Simulation summary

* TaZrCaKO6 (space group F-43m), under 2 GPa: HSE06@PBE calculated VBM–CBM gap 4.6 eV